According to r2SCAN meta-GGA, BaO11Ti5 in P2_1/c has a shear modulus of 71 GPa and a Young's modulus of 183 GPa. According to r2SCAN+U ΔSCF, scaled to measurement, CaGd4O7 in P-1 has an estimated energy of Ce³⁺'s lowest 4f-5d absorption of 2.69 eV. At the r2SCAN meta-GGA level, BeNb2Si in Amm2 shows a mean energy of a set of vacancies of 3.15 eV. At the r2SCAN+rVV10 level, In2Se2SrTe2 in Cccm shows a volume of 32.6 Å³ per atom. According to HSE06 hybrid DFT, perovskite CaMoO3 has a theoretical band gap of 1.32 eV. According to r2SCAN meta-GGA, B2NbTi in Amm2 has a formation energy of -0.89 eV per atom. According to DFT-LDA, LaPd3Pt2 in Cmmm has a shear modulus of 71 GPa and a Young's modulus of 189 GPa. According to r2SCAN+rVV10, the (010) facet of Na2P2Ti in Ibam (atoms: as cut, against: CdTe) has a semilocal ionisation energy of 3.24 eV and a semilocal electron affinity of 2.70 eV.